DFT results

One impact of a neutral 15 eV He atom on clean W(100) (incident along the normal, on a line that passes 1.27 Å from W at the top and 1.01 Å from W 1.5 Å below the top, slab at 0 K, at the moment of the greatest force on the projectile) was studied in r2SCAN molecular dynamics (remark: one trajectory, not a mean), where its F_projectile equals 45.2 eV/Å, its separation between the projectile and its nearest W neighbour equals 1.16 angstrom, its projectile depth below the topmost host atom (negative if above) equals 0.41 angstrom and its projectile kinetic energy equals 1.33 eV. Within r2SCAN molecular dynamics, one impact of a neutral 14 eV Ar atom on (0001) graphite surface (snapshot at maximum force on the projectile, 45° off normal, 0 K slab, initial line of flight 1.47 and 0.92 Å from two outermost-layer C atoms) (remark: one trajectory, not a mean) is found to have a F_projectile of 12.4 eV/Å, a separation between the projectile and its nearest C neighbour of 2.02 angstrom, a projectile depth below the topmost host atom (negative if above) of -1.72 angstrom and a projectile kinetic energy of 7.75 eV. One impact of a neutral 15 eV Ar atom on dimerized Si(100) (2×1) with a single Cl chemisorbed on every dimer atom (incident along the normal, aimed at a point 0.1 Å from the highest Si atom, on a line that passes 0.75 Å from Cl 1.9 Å above the top and 0.10 Å from Si at the top, slab at 0 K, at the moment of the greatest force on the projectile) was studied in r2SCAN molecular dynamics (remark: one trajectory, not a mean), where its F_projectile equals 19.0 eV/Å, its separation between the projectile and its nearest Cl neighbour equals 1.86 angstrom, its projectile depth below the topmost host atom (negative if above) equals -3.35 angstrom and its projectile kinetic energy equals 5.33 eV. Within r2SCAN molecular dynamics, one impact of a neutral 14.3 eV Xe atom on bare Pt(111) (incident at 45° from the normal, on a line that passes 1.61 Å from Pt at the top and 0.84 Å from Pt at the top, slab at 0 K, at the moment of the greatest force on the projectile) (remark: one trajectory, not a mean) is found to have a F_projectile of 17.1 eV/Å, a separation between the projectile and its nearest Pt neighbour of 2.07 angstrom, a projectile depth below the topmost host atom (negative if above) of -1.98 angstrom and a projectile kinetic energy of 9.81 eV.